Formula & Case & Functional & Internuclear distance of the carbon-hydrogen bond [Å] & Internuclear distance of the carbon-oxygen bond [Å] & r(C-C) [Å] & Δz above the uppermost heavy atom of the adsorbate-free surface [Å] \\
\hline
α-cristobalite SiO2(101) surface with 4.9 single silanol groups per nm² & C atom (bonded to H, O and 2 C; one of 3 alike) of intact adsorbed Al(OiPr)3, coverage 0.61 × 10¹⁴ cm⁻² & r2SCAN+rVV10 & 1.10 & 1.41 & 1.52 & 3.1 \\